* Zr3Fe2Si4(010) slab (C2/m), 5.8 Å film: PBEsol+DMFT long-time d-shell moment in the paramagnet (maximum over sites) 2.037 Bohr magnetons, highest instantaneous on-site magnetic moment of the d electrons 2.386 Bohr magnetons
* Cr2Se3 (P-31c), Ni substituting for Cr (site 2 of 3), 1 in 16: PBEsol+DMFT long-time d-shell moment in the paramagnet (maximum over sites) 3.112 Bohr magnetons, highest instantaneous on-site magnetic moment of the d electrons 3.362 Bohr magnetons
* Co (Fm-3m), Pb_{Co}, 1 in 27: PBEsol+DMFT long-time d-shell moment in the paramagnet (maximum over sites) 0.769 Bohr magnetons, highest instantaneous on-site magnetic moment of the d electrons 1.629 Bohr magnetons
* CaMo2O4 (Imma): PBEsol+DMFT long-time d-shell moment in the paramagnet (maximum over sites) 1.687 Bohr magnetons, highest instantaneous on-site magnetic moment of the d electrons 2.197 Bohr magnetons
* Ni4Co3Mn3 (P4mm), Au_{Ni} (site 4 of 4), 25% Au: PBEsol+DMFT long-time d-shell moment in the paramagnet (maximum over sites) 3.539 Bohr magnetons, highest instantaneous on-site magnetic moment of the d electrons 3.700 Bohr magnetons
* A15 PtCr3 (Pm-3n): PBEsol+DMFT long-time d-shell moment in the paramagnet (maximum over sites) 0.552 Bohr magnetons, highest instantaneous on-site magnetic moment of the d electrons 2.125 Bohr magnetons, quasiparticle mass renormalisation 1.576
* Ga2Co3Mn (P-3m1), Co_{Ga}^0 (site 1 of 3), 36-atom cell: PBEsol+DMFT long-time d-shell moment in the paramagnet (maximum over sites) 3.346 Bohr magnetons, highest instantaneous on-site magnetic moment of the d electrons 3.546 Bohr magnetons
* CoIrZrMg (F-43m), Ni_{Co}, 1 in 8: PBEsol+DMFT long-time d-shell moment in the paramagnet (maximum over sites) 0.389 Bohr magnetons, highest instantaneous on-site magnetic moment of the d electrons 1.458 Bohr magnetons
* BiCu2La3O8 (P4mm): PBEsol+DMFT long-time d-shell moment in the paramagnet (maximum over sites) 0.368 Bohr magnetons, highest instantaneous on-site magnetic moment of the d electrons 0.911 Bohr magnetons
* CrMo3B4 (Cm): PBEsol+DMFT long-time d-shell moment in the paramagnet (maximum over sites) 0.392 Bohr magnetons, highest instantaneous on-site magnetic moment of the d electrons 1.964 Bohr magnetons, quasiparticle mass renormalisation 1.218
* Fe11Si5 (Pm-3m): PBEsol+DMFT long-time d-shell moment in the paramagnet (maximum over sites) 2.375 Bohr magnetons, highest instantaneous on-site magnetic moment of the d electrons 2.631 Bohr magnetons
* Co2Na5S4Br (I4mm): PBEsol+DMFT long-time d-shell moment in the paramagnet (maximum over sites) 2.754 Bohr magnetons, highest instantaneous on-site magnetic moment of the d electrons 2.804 Bohr magnetons
* hexagonal TiZnO3, vanadium incorporated on the zinc sublattice, 12.5% V: PBEsol+DMFT long-time d-shell moment in the paramagnet (maximum over sites) 2.903 Bohr magnetons, highest instantaneous on-site magnetic moment of the d electrons 3.005 Bohr magnetons
* W2Ta3TiN6 (P3m1), V_{W}^0 (site 1 of 2), 48-atom cell: PBEsol+DMFT long-time d-shell moment in the paramagnet (maximum over sites) 0.220 Bohr magnetons, highest instantaneous on-site magnetic moment of the d electrons 1.418 Bohr magnetons
* Sn2MnMg3Br18 (P-1): PBEsol+DMFT long-time d-shell moment in the paramagnet (maximum over sites) 3.459 Bohr magnetons, highest instantaneous on-site magnetic moment of the d electrons 3.657 Bohr magnetons
* Co5Si3 (P63/mcm): PBEsol+DMFT long-time d-shell moment in the paramagnet (maximum over sites) 0.369 Bohr magnetons, highest instantaneous on-site magnetic moment of the d electrons 1.407 Bohr magnetons